DFT results

r2SCAN+rVV10 shifted to the HSE06 gap run on Cs1 S2 Se1 Si1 Tl1 (C2/m) finished: refractive index at long wavelengths = 2.24, electronic permittivity = 5.01, refractive index at 589 nm = 2.37, birefringence at long wavelengths = 0.113, birefringence at 589 nm = 0.143, Abbe number = 12